DFT results

With r²SCAN, we obtain for YHfTiIr2 in I-4m2 a nearest-neighbour Ir–Ir distance of 2.54 Å, a Hf–Ir nearest-neighbor distance of 2.61 Å, a Ti–Ir nearest-neighbor distance of 2.61 Å and an Y–Ir nearest-neighbor distance of 3.32 Å. With r²SCAN, we obtain for L12 ScPd3 in #221 a reflectivity at 450 nm of 72 %, a reflectivity at 550 nm of 59 %, a reflectivity at 633 nm of 52 % and a reflectivity at 650 nm of 51 %. Calculations on BaSiO3 (barium metasilicate) in #2 with r²SCAN yield a band-gap shift per unit pressure of 72.8 meV/GPa, a calculated volume deformation potential of the band gap a_V of -4.70 eV, a calculated rate of change of the minimum vertical gap with the natural logarithm of volume of -4.76 eV and an inverse volume compressibility of 64.5 GPa. Calculations on Fe2MnGa in #123 with r²SCAN yield an average Bader volume of Fe of 12.4 Å³, an average Bader volume of Mn of 11.7 Å³ and an average Bader volume of Ga of 13.9 Å³. Calculations on K2CuFe(CN)6 in #12 with r²SCAN yield an average Bader volume of K of 22.9 Å³, an average Bader volume of Cu of 9.4 Å³, an average Bader volume of Fe of 7.8 Å³, an average Bader volume of C of 10.8 Å³ and an average Bader volume of N of 20.0 Å³. With r²SCAN, we obtain for LaRh4Sn in #216 a DOS at E_F of 0.85 per eV per atom. With r²SCAN, we obtain for Ta8O13(SO4)8 in #148 a mean net atomic charge of Ta from Bader analysis of 3.12 e, a mean net atomic charge of S from Bader analysis of 4.11 e and a mean net atomic charge of O from Bader analysis of -1.29 e. With r²SCAN, we obtain for RaAg2O4 in #88 a m_e* of 15.00 m_0. With r²SCAN, we obtain for HfAgZn4 in #123 a second-order elastic constant C11 of 143 GPa, a second-order elastic constant C12 of 97.4 GPa, a second-order elastic constant C13 of 89.9 GPa, a second-order elastic constant C33 of 138 GPa, a second-order elastic constant C44 of 78.1 GPa and a second-order elastic constant C66 of 70.9 GPa. With r²SCAN, we obtain for Nb3Se3S in P63/m an average interband ε₂ between 800 and 2500 nm of 11. Calculations on Y2RhSb in Amm2 with r²SCAN yield a lightness (L*) of 75, an a* of -1, a b* of -2 and a C*_ab of 3. With r²SCAN, we obtain for Nb4O5 in P42/nmc a Pugh ratio (K/G) of 1.95, a longitudinal sound velocity of 7.69 km/s, a shear wave velocity of 4.25 km/s, a mean sound speed of 4.73 km/s, a Debye temperature θ_D of 618 K and a κ_ph,min of 1.7 W/(m K). Calculations on Ta2Nb5W in #139 with r²SCAN yield an occupation n_5d per Ta atom of 3.9, a mean energy of the filled tantalum 5d states measured from the Fermi level of -1.66 eV, an occupation n_4d per Nb atom of 4.3, a mean energy of the filled niobium 4d states measured from the Fermi level of -1.77 eV, an occupation n_5d per W atom of 4.9 and a mean energy of the filled tungsten 5d states measured from the Fermi level of -1.87 eV. With r2SCAN+rVV10, we obtain for CsLaS2 in #166 a band-gap shift per unit pressure of -31.3 meV/GPa, a calculated volume deformation potential of the band gap a_V of 1.30 eV, a calculated rate of change of the minimum vertical gap with the natural logarithm of volume of 1.83 eV and an inverse volume compressibility of 41.7 GPa. Calculations on K2Na2HgP2 in R-3m with r2SCAN+rVV10 yield a mean net atomic charge of K from Bader analysis of 0.74 e, a mean net atomic charge of Na from Bader analysis of 0.81 e, a mean net atomic charge of Hg from Bader analysis of -0.34 e and a mean net atomic charge of P from Bader analysis of -1.39 e. With r2SCAN+rVV10, we obtain for C12H12O7 in #2 an energy offset between the first and second valence bands of 0.07 eV.